At the r2SCAN ΔSCF level, the Si_Al–Te_As complex in aluminium arsenide (AlAs) (charge 0, atom: Te with 3 Al at 2.63 to 2.64 Å, part of the defect) (remark: such values missed their lab check, which had only other elements; one k-point can split like atoms by about 0.3 eV) shows a Te 3d core-level binding energy shift relative to substitutional Te on the As site in charge state +1 of -0.94 eV, an initial-state term of ΔEB(Te 3d) (reference: Te on the As site, defect charge +1) of -0.99 eV and a core-hole screening contribution to the Te 3d binding-energy shift with respect to substitutional Te_As with charge +1 of 0.05 eV.
According to r2SCAN ΔSCF, the point defect Te_i in cadmium(II) telluride (CdTe) (charge 0, atom: Te with 1 Te at 2.75 Å and 2 Cd at 2.77 to 2.87 Å, part of the defect) (remark: such values missed their lab check, which had only other elements) has a Te 3d core-level shift (CLS) referenced to the ideal bulk crystal of -0.23 eV, an initial-state contribution to the Te 3d core-level shift relative to the perfect crystal of -0.21 eV and a core-hole screening component of the tellurium 3d XPS chemical shift vs. the defect-free crystal of -0.02 eV.